Computed values

With r²SCAN+rVV10, we obtain for the band of the Al-O stretch of OH bonded to two Al (mixed with the bend of OH bonded to two Al; the lower in wavenumber of 2 such; one mode per cell) at the reacting site after the step O-H* + Hf(MeCp)2Me(OMe) → O-Hf(MeCp)2(OMe)* + CH4 on hydroxylated alpha-Al2O3 (0001) carrying 15.3 × 10¹⁴ bridging OH/cm² (cell covering 1.4 square nanometres) (remark: the product may have lower forms) a mean length of the bonds involved in the stretch of 1.825 Å and an axial component of the bond's Cartesian interatomic force constant of 10.1 eV/Å².

Calculations on the reaction Al(CH3)3(g) → Al(CH3)2* + CH3* (dissociative adsorption; Al(CH3)2 goes to the Sb atom and CH3 to the Ga atom) at two bonded surface atoms (bare Ga and bare Sb) on clean GaSb(110) (1.58 nm² cell) with rev-vdW-DF2//r²SCAN+rVV10 (remark: not checked against measurements) yield a pre-reaction adsorption energy, negative when bound of -0.58 eV and an energy change on going from the separated reactants to the product of -0.83 eV.

Calculations on the ligand transfer F* + SiBr4 → Br* + SiFBr3, which hands Br to a top In atom (originally bonded to 3 O and 3 F) on bixbyite-structure In2O3(111) fluorinated to 3.4 F per nm² (simulation cell with a 1.78 nm² cross-section parallel to the surface) with transition-state theory on ωB97M-V//r²SCAN+rVV10 (remark: r2SCAN+rVV10 missed its lab check on barriers; a higher saddle may lie on the way; a lower path may exist; the barrier may be largely the molecule's release from another site) yield a lg(r/s⁻¹) per free surface site at 150 °C, starting from the gas at a pressure of 1 Torr of -1.7, a lg(r/s⁻¹) per free surface site at 250 °C, starting from the gas at a pressure of 1 Torr of -1.3 and a lg(r/s⁻¹) per free surface site at 350 °C, starting from the gas at a pressure of 1 Torr of -0.9.

Calculations on the band of the C-C stretch of CH3 bonded to C (mixed with the N-C stretch of CH2 bonded to C and N; the lower in wavenumber of 2 such; one mode per cell) at the reacting site after the step O-H* + (O)2Hf(NEtMe)2* → (O)3Hf(NEtMe)* + HNEtMe (earlier: Hf(NEtMe)4 binds at O-H and loses NEtMe as HNEtMe, then the grafted group loses NEtMe as HNEtMe to another O-H) on a-SiO2 surface at a coverage of 4.1 OH/nm² (cell covering 1.5 square nanometres) with rev-vdW-DF2 (remark: not checked against measurements; one small patch, and a learned potential made the glass; the product may have lower forms) yield an integrated IR absorption intensity per cell, polarised along the surface normal of 43 km/mol.